Formula; Space group; Case; Theory; Remark; Result
Co3Zn2; P4/mmm, #123; -; optPBE-vdW; -; maximum site-projected spin moment 1.674 μ_B
YCuS2; C2/m, #12; -; HSE12s; -; conduction-band effective mass 0.81 mₑ
Sr3IrO6; Fm-3m; on the lattice of Ba3IrO6; TPSS; -; maximum site-projected spin moment 1.592 μ_B
CsIF2; P6_3/mmc, #194; -; r²SCAN; -; enthalpy of formation -2.1 eV per atom
AsO2; C2/c; -; PBEsol; -; "D_calc 5.633 g/cm³; mean distance to the closest neighbouring atom 1.857 angstrom; a 11.34 angstrom; b-axis length 4.510 angstrom; unit-cell parameter c 5.064 angstrom; β (conventional cell) 103.2 °"
Ba4Sn2Sb5; P2/m, #10; -; PBEsol; -; N(E) within ~0.4 eV of EF 0.448 states/eV per atom
Pd5ZnBi; P4/mmm, #123; biaxial ε∥ = +2%, (001) plane; PET-MAD-S 1.6 (machine-learned potential); -; "E_strain 3.384 meV per atom; average in-plane stress (tensile positive) 1.486 GPa"
Zr3PbC; Cmcm, #63; biaxial ε∥ = +1.6%, (010) plane; r²SCAN; -; "longest C bond length in the first coordination shell 2.375 angstrom; strain component in the direction normal to (010) -2.218 %"
C2H4N2Te2; P2_1/c, #14; -; r²SCAN; doubtful; hole effective mass (harmonic mean over directions) 1.047 mₑ
Cu2ZnGa2S5; Cm, #8; biaxial ε∥ = +1.2%, (010) plane; PBEsol; -; conduction-band effective mass 0.12 mₑ
Pd5AuSb; P4/mmm, #123; -; SCAN; -; volume per atom 17 Å^3/atom
infinite-layer SrCuO2; P4/mmm, #123; uniaxial [001] strain of -1.5%; HISS; -; "N(E) within ~0.2 eV of EF 0.135 states/eV per atom; E_strain 1.640 meV per atom; uniaxial stress (tension positive) -2.756 GPa"